manganese chromite (MnCr2O4) (Fd-3m, no. 227) by PBEsol+U => strongest infrared line 464 cm-1, strongest infrared line's intensity 2960 km/mol, total infrared intensity 4584 km/mol, highest polar longitudinal frequency 675 cm-1
2-MnP4 (P-1) by r2SCAN meta-GGA => mean on site force constant (Mn) 343 N/m, mean on site force constant (P) 246 N/m
Ga4HgAs4S (R3m, no. 160), at T = 300 K by r2SCAN meta-GGA => lattice thermal conductivity within one 100 nm grain (a) 6.2 W/(m K), lattice thermal conductivity within one 100 nm grain (b) 6.2 W/(m K), lattice thermal conductivity within one 100 nm grain (c) 1.1 W/(m K)
delafossite NbCuN2 by r2SCAN meta-GGA => volume 12 Å³ per atom
PdCa2O4 (Pbam, no. 55), at T = 600 K by r2SCAN meta-GGA => lattice thermal conductivity (a) 3.9 W/(m K), lattice thermal conductivity (b) 5.4 W/(m K), lattice thermal conductivity (c) 12 W/(m K)
EuCuP (P63/mmc) by r2SCAN meta-GGA => highest mode slope 7.2 cm-1/GPa, highest mode Gruneisen parameter 1.92, least Gruneisen parameter of modes from 50 cm-1 0.9, bulk modulus 78 GPa
chalcopyrite lithium gallium telluride (I-42d, no. 122), holes by r2SCAN + SOC => Seebeck coefficient at 300 K (doping 1e+18 per cm³) 405 μV/K, Seebeck coefficient at 300 K (doping 1e+19 per cm³) 223 μV/K, Seebeck coefficient at 300 K (doping 1e+20 per cm³) 110 μV/K, Seebeck coefficient at 300 K (doping 1e+21 per cm³) 41 μV/K
RhTe6Br3 (R-3c, no. 167), at T = 300 K by r2SCAN+rVV10 => median speed (heat carriers along the best direction) 1.3 km/s, median lifetime (heat carriers along the best direction) 7.0 ps
Sr3Sb2Te2S4 (R-3m, no. 166) by r2SCAN+rVV10 (remark: without LO-TO splitting) => highest zone-center phonon frequency 277 cm⁻¹
TlRbO2 (R-3m, no. 166) by r2SCAN meta-GGA => rms displacement along one axis at 298 K (Rb) 0.109 Å, rms displacement along one axis at 298 K (Tl) 0.081 Å, rms displacement along one axis at 298 K (O) 0.096 Å
ordered Ge0.1875Si0.8125 (P1, no. 1) by r2SCAN meta-GGA (remark: signs depend on the cell's orientation) => piezoelectric stress coefficient (e21) 0.00 C/m², piezoelectric stress coefficient (e22) 0.00 C/m², piezoelectric stress coefficient (e23) 0.00 C/m², piezoelectric stress coefficient (e24) 0.00 C/m², piezoelectric stress coefficient (e25) 0.00 C/m², piezoelectric stress coefficient (e26) 0.00 C/m²
columbite-type nickel niobate by r2SCAN+U => percent change of axes for 1 percent of volume (a) 0.32, percent change of axes for 1 percent of volume (b) 0.41, percent change of axes for 1 percent of volume (c) 0.28